According to r2SCAN meta-GGA, monoclinic Ag6ClF5 (C2/m) has an electrons per atom (filled shells, Ag 4d) of 9.9, a band centre from the valence band top (filled shells, Ag 4d) of -1.74 eV, an electrons per atom (filled shells, Cl 3p) of 5.5, a band centre from the valence band top (filled shells, Cl 3p) of -3.85 eV, an electrons per atom (filled shells, F 2p) of 5.7 and a band centre from the valence band top (filled shells, F 2p) of -4.06 eV.

According to r2SCAN meta-GGA, Sc6Si2BiSe3 (C2/m) has an electrons per atom (filled shells, Sc 3d) of 1.8, a band centre from the Fermi level (filled shells, Sc 3d) of -2.63 eV, an electrons per atom (filled shells, Si 3p) of 3.4, a band centre from the Fermi level (filled shells, Si 3p) of -1.97 eV, an electrons per atom (filled shells, Bi 6s) of 1.6 and a band centre from the Fermi level (filled shells, Bi 6s) of -11.43 eV.

At the r2SCAN meta-GGA level, trigonal Ga3Cu8Sc (P3m1) shows an electrons per atom (filled shells, Sc 3d) of 1.9, a band centre from the Fermi level (filled shells, Sc 3d) of -2.61 eV, an electrons per atom (filled shells, Cu 3d) of 9.7, a band centre from the Fermi level (filled shells, Cu 3d) of -3.34 eV, an electrons per atom (filled shells, Ga 4s) of 1.3 and a band centre from the Fermi level (filled shells, Ga 4s) of -6.40 eV.

According to r2SCAN+rVV10, orthorhombic GaInBa2Se5 (Cmc21) has an electrons per atom (filled shells, Ba 5p) of 6.0, a band centre from the valence band top (filled shells, Ba 5p) of -12.14 eV, an electrons per atom (filled shells, In 5s) of 1.0, a band centre from the valence band top (filled shells, In 5s) of -5.43 eV, an electrons per atom (filled shells, In 5p) of 1.6 and an electrons per atom (filled shells, Ga 4s) of 1.0.